formula & space group & system & theory & remark & result \\
\hline
Ag$_{4}$SiO$_{4}$ & P4$_{2}$/n & n-type carriers & r²SCAN with spin–orbit coupling & The undoped crystal's own electrons and holes change the coefficient by 10 μV/K or more up to 10¹⁸ per cm³ at 900 K, and the second set's often at heavier doping and lower temperature too. Those values hang on the gap, and on giving electrons and holes the same relaxation time. r2SCAN usually makes a gap too narrow. HSE06 gives these bands a gap of 1.84 eV & S at carrier concentration 1e+18 cm⁻³ and T = 600 K -564 uV/K; S at carrier concentration 1e+19 cm⁻³ and T = 600 K -367 uV/K; S at carrier concentration 1e+20 cm⁻³ and T = 600 K -180 uV/K; S at carrier concentration 1e+21 cm⁻³ and T = 600 K -54 uV/K \\
Ga$_{2}$Sr$_{2}$SiO$_{7}$ & P2$_{1}$ & - & r2SCAN & - & elastic modulus c$_{46}$ -0.2 GPa \\
brownmillerite-type In$_{2}$Sr$_{2}$O$_{5}$ & - & O 1s XPS peak, reference: IrO2, in space group 136 & r2SCAN & - & BE relative to the VBM 528.51 eV; chemical shift of the core level -1.49 eV; core-level binding energy shift due to initial-state effects -2.92 eV; final-state part of the XPS binding energy shift 1.43 eV \\
full-Heusler GaZrNi$_{2}$ & - & - & r2SCAN & - & Raman shift Δν̃ of the most intense peak 74 cm-1 \\